Within HISS, interstitial H near the interfaces of ZrO<sub>2</sub> on an interfacial SiO<sub>2</sub> layer on Si(001) (0.7 Å into the amorphous SiO2 from interface 1, the upper (001) face of Si against SiO2, bonded to 2 Si at charge +1, bonded to 1 Zr at charge -1, Fermi level at the VBM of Si, against H2 molecules) (remark: one site in one model; its rebonding leaves an atom further out short of a bond; not checked against measurements) is found to have a formation energy for a defect charge of 0 of 1.23 eV. interstitial H near the interface of amorphous SiO2 on monolayer MoS2 (0.4 Å into the monolayer MoS2 from interface 1, bonded to 1 O at charge +1, bonded to 1 S at charge -1) was studied in TASK (remark: one site in one model; includes a wider rearrangement of the stack; its depth differs with its charge; the same calculation in HSE06 missed its lab check), where its E<sub>t</sub> − E<sub>V</sub> (+1/0, ML MoS<sub>2</sub>) equals 1.31 eV. Within DFT-PBEsol, fluorine atoms randomly occupying nickel lattice sites in nickel monoaluminide (NiAl) (space group No. 221) (concentration 24% on the nickel sublattice, 11.8 per 100 sites overall) (remark: the lattice partly rebuilt itself on relaxing) is found to have a minimum F–F nearest-neighbor distance of 2.21 Å, a smallest separation between any fluorine atom and its nearest nickel neighbour of 2.09 Å, a smallest separation between any fluorine atom and its nearest aluminum neighbour of 1.79 Å, a minimum Ni–Ni nearest-neighbor distance of 2.45 Å, a smallest separation between any nickel atom and its nearest aluminum neighbour of 2.29 Å and a minimum Al–Al nearest-neighbor distance of 2.59 Å. Sc on Hf's site next to interstitial Cu in monoclinic HfO2 (space group P21/c) (net spin 0 μB at charge 0 and 1 μB at charge -1, in a metastable form at charge 0) was studied in DD-r2SCAN (remark: one charge is never the lowest (negative U); the host also self-traps holes; such values missed their lab check), where its E<sub>em</sub> for hole capture at q = -1 (vertical, if radiative) equals 4.34 eV. The band of the Ti-Cl stretch of Cl bonded to Ti (mixed with the symmetric Ru-Ti stretch of Ti bonded to Cl and three Ru; one mode per cell) at the reacting site after the step TiCl2* → TiCl* + Cl* (earlier: TiCl4 dissociates at its bond to Cl, then the fragment gives Cl to the face) on bare ruthenium (0001) substrate (simulation cell of 1.0 nm²) was studied in rev-vdW-DF2 (remark: such values missed their lab check in r2SCAN+rVV10; the product may have lower forms), where its wave number (harmonic) equals 444 cm-1. Within HSE06 on r2SCAN geometries, a Ga atom (bonded to 4 O; 3.92 Å from the defect) at an O vacancy holding one H (charge -1; as H on metal; the missing O was bonded to 4 Zn; nearest metals Zn at 1.8 Å, Zn at 1.8 Å, Zn at 2.0 Å, Zn at 2.2 Å and Ga at 3.1 Å) in amorphous Ga-Zn oxide (Ga:Zn = 1:2) (remark: such values missed their lab check; a learned potential made the glass; it may ionize in a larger cell; metals trap two of the electrons, and in HSE06 such forms are almost never as stable as charge +1) is found to have a nuclear quadrupole coupling constant C_Q of ⁷¹Ga of 14.4 MHz. Within ωB97M-V/C-PCM//B3LYP-D4, the aqueous cleavage of the Ti-O bond of Ti(OH)3-OSi(OH)3 (a cluster model of a silicate of Ti) by H2O2 (keeping its O-O bond) (3 further explicit waters, etchant at 1 mol/L, a path on which the metal first binds the new group) (remark: this method missed its lab check; the change with temperature is unreliable; the metal has fewer neighbors than in many solids, so may react far more easily than its film; the metal may hold too few waters; ωB97M-V's barriers on metals are below measured ones; forms with a further bridge, which can be much lower, were left out) is found to have a decadic logarithm of the Eyring–Polanyi rate per bond in s⁻¹ at 80 °C with etchant at 1 mol dm⁻³ of 5.6. Within HSE06-D3(BJ)//r2SCAN+rVV10, the reaction AsH2C(CH3)3(g) + Cl* → AsHC(CH3)3* + HCl(g) (exchange with a surface group; the molecule's H atom bonds to the surface group's Cl atom, and the rest of the molecule stays on the surface) at a surface Ga atom on otherwise adsorbate-free GaP(001)-2×4 with cation–anion mixed dimers (next to one H-capped P atom, supercell area 2.36 nm²) (remark: its k-points omit Γ, so the gap may be too wide) is found to have a position of the reacted slab's lowest empty electronic state relative to E<sub>vac</sub> after release of any product gas of -3.13 eV. Within rev-vdW-DF2, (CH<sub>3</sub>)<sub>3</sub>CNH<sub>2</sub>(ads) → CH<sub>3</sub>C(CH<sub>2</sub>)(CH<sub>3</sub>)NH<sub>2</sub>(ads) + H(ads) on Mo(110) at a CH<sub>2</sub>CHCHCH<sub>2</sub> precoverage of 1.8 nm⁻² (A = 1.12 nm²) (remark: the layer has a lower arrangement that the search missed) is found to have a C–H distance in the transition state, breaking bond of 1.52 Å, a transition-state imaginary-mode wavenumber with immobile slab atoms, sign dropped of 1085 cm-1, a net Bader charge on the adsorbate in the activated complex of -0.39 e and a ΔZPE‡ (forward) of -0.17 eV. La on Zr's site next to Ta on Zr's site in monoclinic ZrO2 (space group P21/c) (charge -1, spin 1/2, about C1 symmetry, nucleus: Zr with 7 O at 2.02 to 2.29 Å, 3.96 Å from the atom with the most spin) was studied in DFT-HSE06 (remark: hardly checked against measurements for such a metal; the isotropic part lacks core polarization), where its ⁹¹Zr anisotropic hyperfine coupling constant b (A∥ = a + 2b) equals 0.87 MHz. the reaction 5 Ti(CH3)2Cp2(g) + 13 SiH3N(CH3)2(g) → Ti5Si3(s) + 10 cyclo[CH(SiH3)CHCHCHCH](g) + 13 CH3NCH2(g) + 5 C2H4(g) + 16 H2(g) was studied in rev-vdW-DF2 (remark: this method missed its lab check, putting depositions too far uphill), where its ZPE-uncorrected reaction energy (electronic energies only) equals 26.93 eV, its reaction free energy at 200 °C with each gas at 1 bar equals 6.04 eV, its reaction free energy at 300 °C with each gas at 1 bar equals 2.45 eV and its reaction free energy at 400 °C with each gas at 1 bar equals -1.17 eV. Within harmonic transition-state theory on optB88-vdW//rev-vdW-DF2, the reaction SiHCl<sub>3</sub>* → SiCl<sub>3</sub>* + H* on Si-terminated NbSi<sub>2</sub>(10-12) precovered with 3.9 CH<sub>3</sub>O per nm² (A = 1.53 nm²) (remark: the same calculation in rev-vdW-DF2 missed its lab check on clean surfaces' barriers; the saddle is mainly another motion than the bond's breaking; may be too fast, as any rise to the separated fragments isn't counted) is found to have a decadic logarithm of the reactive sticking coefficient at 300 °C in the absence of blocking by the layer of -0.7. the aqueous equilibrium [Cr(C4H5O6)(H2O)4]²⁺ ⇌ [Cr(C4H4O6)(H2O)4]⁺ + H⁺ (ligand, in any protonation state: L-tartrate) was studied in r2SCAN-D4/SMD//B3LYP-D4 with no outer waters and a literature proton hydration energy (remark: the same calculation in ωB97M-V/SMD missed its lab check; the method's mean absolute error on like measurements is 4.0 log units), where its −log K<sub>a</sub> at 25 °C equals -9.0. the third transition state in the aqueous cleavage of the Si-O bond of Si(OH)F2-OH by HF with HCl (3 further explicit waters, etchant at 1 mol/L, its parts already together, associative path; at this point: Si-O breaks) was studied in B3LYP-D4/C-PCM, where its Si(central)–O(leaving) bond length equals 2.178 Å and its imag. freq. (abs. value) equals 140 cm-1. the gas-phase ligand-exchange reaction ZrF<sub>4</sub> + SiH(CH<sub>3</sub>)<sub>3</sub> → ZrHF<sub>3</sub> + SiF(CH<sub>3</sub>)<sub>3</sub> was studied in PW6B95-D3(BJ)//ωB97X-D3(BJ) (remark: not checked against measurements), where its ΔH‡ (298 K, singlet path, vs. separated reactants) equals 73.6 kJ/mol. Zn on Si's site next to interstitial H in diamond cubic Si (space group Fd-3m) (in its lowest form at each charge) was studied in DFT-r2SCAN, where its lowest diagonal component of the elastic dipole tensor in its principal axes, for charge state -1 and a Fermi level at the valence band edge (positive if it swells the crystal) equals 4.3 eV, its middle of the three eigenvalues of the elastic dipole P, charge state q = -1, Fermi level pinned at the VBM, P > 0 for expansion equals 5.6 eV and its most positive principal value of the elastic dipole tensor for charge state -1, Fermi level pinned at the VBM (positive for an expansive defect) equals 6.6 eV.